{"compound": "Ba3SbAs", "space_group": "P21/c, no. 14", "method": "r2SCAN+rVV10", "hole mass parallel to the c-axis [m_0]": 1.1, "effective mass of holes in the b direction [m_0]": 1.7, "effective hole mass mh along the reciprocal axis a* [m_0]": 13}
{"compound": "CaLaPTe", "space_group": "R3m", "method": "r2SCAN+rVV10", "ab-plane hole mass [m_0]": 0.55, "hole mass parallel to the c-axis [m_0]": 0.66}
{"compound": "Mn2TiSnO6", "space_group": "R3, no. 146", "method": "r2SCAN+U", "ab-plane hole mass [m_0]": 4.0, "hole mass parallel to the c-axis [m_0]": 4.1}
{"compound": "La2YScS6", "space_group": "P21/c, no. 14", "method": "DFT-r2SCAN", "effective hole mass along a direction tilted 5° from the normal to the a–b plane [m_0]": 0.30, "mh* (5° from a) [m_0]": 1.4, "effective mass of holes in the b direction [m_0]": 1.5}